[r2SCAN+rVV10//rev-vdW-DF2] reaction Ru(Me-amd)(CO)* → Ru(CO)* + Me-amd* on Ru(0001), Me-amd: N,N'-dimethylacetamidinate (remark: the same calculation in rev-vdW-DF2 missed its lab check): forward barrier E_a,fwd, referenced to the adsorbed reactant = 0.50 eV
[optB88-vdW//rev-vdW-DF2] MoCl₄(ads) → MoCl₃(ads) + Cl(ads) on Mo(110) at a Cl precoverage of 8.0 nm⁻², cell cross-section 1.12 nm^2 (remark: the same calculation in rev-vdW-DF2 missed its lab check on clean surfaces' barriers; the layer rearranges into a higher form than its reference, and a lower one may exist; an adsorbed state may be short-lived; the barrier may be far too high, as the path may not begin at the reactant's lowest pose): forward barrier E_a,fwd, referenced to the adsorbed reactant = 0.48 eV
[rev-vdW-DF2] reaction Zn(iPr-amd)* → Zn* + iPr-amd* on Cu(111), iPr-amd: N,N'-diisopropylacetamidinate (remark: this method missed its lab check; the saddle has no imaginary mode on a rigid slab): forward barrier E_a,fwd, referenced to the adsorbed reactant = 0.49 eV
[r2SCAN+rVV10//rev-vdW-DF2] H₂O* → OH* + H* on Al/Rh-terminated RhAl(110) (remark: the same calculation in rev-vdW-DF2 missed its lab check): forward barrier E_a,fwd, referenced to the adsorbed reactant = 0.57 eV, transition-state level on the energy profile, with the gas-phase reactant as zero = -0.03 eV
[r2SCAN+rVV10//rev-vdW-DF2] reaction MoH(NH3)Cp2* → MoH(NH2)Cp2* + H* on Mo/N-terminated β-Mo2N(001) (remark: the same calculation in rev-vdW-DF2 missed its lab check): forward barrier E_a,fwd, referenced to the adsorbed reactant = 1.34 eV
[r2SCAN+rVV10//rev-vdW-DF2] reaction Rh(C2H4)2(Cp)* → Rh(cyclo[CCHCHCHCH])(C2H4)2* + H* on Rh(111) precovered with 3.8 NH per nm², cell cross-section 1.57 nm^2 (remark: the same calculation in rev-vdW-DF2 missed its lab check on clean surfaces' barriers; the slab's lower magnetic state isn't used): forward barrier E_a,fwd, referenced to the adsorbed reactant = 0.58 eV, change in transition-state energy from the clean surface, with both energies relative to the gas = 0.54 eV
[rev-vdW-DF2] the reaction CH2CH* → C2H2* + H* on Si-terminated C54-TiSi2(111) (remark: this method missed its lab check): forward barrier E_a,fwd, referenced to the adsorbed reactant = 0.66 eV
[rev-vdW-DF2] CH₂NH(ads) → CH₂(ads) + NH(ads) on mixed-terminated (Ni/Si) NiSi(111) (remark: this method missed its lab check): forward barrier E_a,fwd, referenced to the adsorbed reactant = 1.16 eV, transition-state level on the energy profile, with the gas-phase reactant as zero = -1.28 eV
[RPBE//rev-vdW-DF2] *MoO₂Br → *MoOBr + *O on t-MoSi₂(112) (tetragonal phase, Si-terminated) (remark: the surface itself rearranges): forward barrier E_a,fwd, referenced to the adsorbed reactant = 1.12 eV
[rev-vdW-DF2] *AlFI → *AlI + *F on Al₃Ta(110) (Al-terminated) (remark: this method missed its lab check): forward barrier E_a,fwd, referenced to the adsorbed reactant = 0.66 eV
[r2SCAN+rVV10//rev-vdW-DF2] on Ir(111), the step SiH₃OC(CH₃)(CHC(CH₃)(O))(a) → acac(a) + SiH₃(a), acac: acetylacetonate (remark: the same calculation in rev-vdW-DF2 missed its lab check; a lower, chelated state may have been missed; the path may rise further; the barrier may be far too high, as the path may not begin at the reactant's lowest pose; it probably has a faster way to split; only an estimate, as no saddle converged; further bonds break past the saddle): forward barrier E_a,fwd, referenced to the adsorbed reactant = 0.85 eV
[RPBE//rev-vdW-DF2] surface reaction SiH₂N(C(CH₃)(NCH(CH₃)₂))(CH(CH₃)₂)(ads) → SiHN(C(CH₃)(NCH(CH₃)₂))(CH(CH₃)₂)(ads) + H(ads) on NiSi₂(111) (Si termination): forward barrier E_a,fwd, referenced to the adsorbed reactant = 0.57 eV